Calculated properties

rev-vdW-DF2 predicts that the reaction SiCl4* → SiCl3* + Cl* on Co/Si-terminated CoSi(100) precovered with 0.6 iPr-dad per nm² (1.56 nm² cell, iPr-dad: 1,4-diisopropyl-1,4-diazabutadiene) (remark: DFT didn't follow the whole path) has a transition-state Cl–Si bond length for the bond being broken of 2.16 Å, a ν_imag of the transition state (magnitude, slab frozen) of 123 cm^-1, a q_Bader(ads) at the TS of -0.24 e and a ZPE correction to the forward barrier of -0.02 eV.